Simulation summary

Crystal	Symmetry	Case	Method	Remark	VBM depth below vacuum [eV]
Ba2Ag2AsSb	No. 187	(11-20) facet, 9.4 Å thick film	r²SCAN+D3(BJ)-ATM	-	3.58
MgZn2O3	No. 9	(010) facet, 14.5 Å thick film	HISS	-	7.17
Mg2MnCl6	-	neutral Mg on the Cl site (MgCl) (next to 2 Mg and 1 Mn) in a sheet, 27-site supercell	vdW-DF	doubtful	4.47
lanthanum vanadate	No. 125	(100) facet, 8.6 Å thick film	hybrid DFT (HSE06)	-	7.98
In8Te2Se3S3	No. 8	isolated sheet, 1 layer thick	HISS	doubtful	6.22
Tl2CdGeSe4	No. 121	(001) facet, 6.7 Å thick film	DFT (r2SCAN)	-	5.56
ordered In0.5Ga0.5Te	No. 140	(101) facet, 7.8 Å thick film	hybrid DFT (HSE06)	-	4.49
ZrICl	C2/m	sheet, 2 layers	optB86b-vdW	-	4.24
RaMg2S3	Immm	(010) surface, 5.2 Å film	DFT (r2SCAN)	-	5.50
barium hexafluorotitanate	-	thin film exposing the (11-20) face, ~7 Å thick	DFT (r2SCAN)	-	9.65
Rb2CdSnTe4	No. 121	(100) facet, 13.1 Å thick film	HISS	-	6.05
HfPt2S3Se3	-	substitutional Te impurity at the S site (TeS) (site 2 of 3) in a sheet, 1-in-9 replacement	hybrid DFT (HSE06)	-	5.98
KLi2AsBr6	No. 148	(11-20) facet, 13.4 Å thick film	DFT (r2SCAN)	-	6.95
monoclinic Ba2BiSbO6	-	(010) facet, 12.0 Å thick film	DFT (PBEsol)	-	5.21
gallium niobate	No. 109	(110) facet, 7.0 Å thick film	DFT (PBEsol)	-	7.86
CaHOF	No. 31	(100) facet, 10.6 Å thick film	DFT (r2SCAN)	-	6.06
ScTaO4	Pmn21	(010) surface, 12.6 Å film	DFT (PBEsol)	-	7.01
ordered Cd0.5Zn0.5Te	No. 26	(010) facet, 7.7 Å thick film	hybrid DFT (HSE06)	-	5.72
Rb2LiCrBr6	No. 164	(10-10) facet, 6.3 Å thick film	HISS	-	6.96
ordered In0.4Al0.6P	No. 5	(100) facet, 13.3 Å thick film	HSEsol	-	5.12
ZrSnO4	No. 15	(110) facet, 9.2 Å thick film	DFT (r2SCAN)	-	6.30
InHBr	No. 12	(001) facet, 17.9 Å thick film	hybrid DFT (HSE06)	-	5.48
Bi2S2Te	No. 166	isolated sheet, 1 layer thick	r²SCAN+rVV10	-	6.50
LaAgPb	No. 186	(11-20) facet, 7.3 Å thick film	r²SCAN+SOC	-	3.76
scandium(III) selenide	No. 166	isolated sheet, 3 ML	DFT-LDA	-	6.42
Cs4PtO4	I4/m	(001) surface, 8.8 Å film	hybrid DFT (HSE06)	doubtful: this k-mesh is coarse for a metal	3.21
Ca2MnI6	-	neutral Mn vacancy defect (VMn) in a sheet, 36-site supercell	HISS	-	7.34
BiAs3Se6	P21/m	(100) surface, 21.9 Å film	hybrid DFT (HSE06)	-	5.51
SrSn2Te3	C2/m	(010) surface, 20.5 Å film	DFT-LDA	-	5.05
M-gadolinium tantalate	-	(110) facet, 9.6 Å thick film	hybrid DFT (HSE06)	-	6.18
AgBGeO4	I-4	(100) surface, 12.1 Å film	LAK	-	5.49
Cd2ZnSeTe2	No. 119	(100) facet, 6.6 Å thick film	DFT (PBEsol)	-	5.23